LDA on r2SCAN+rVV10 geometries predicts that a free-standing ZrO₂ slab (parent phase: polar orthorhombic Pca21, orientation: (100), cation layers: 4) (polar axis c, with 2 H2O taken up on each face per 26 Å² cell) (remark: not checked against measurements) has a ΔE vs. bulk m-phase (P21/c) and free H₂O at 0 K of -150.0 meV per cation and a bulk energy of the parent phase with respect to monoclinic P21/c bulk of 40.1 meV per cation.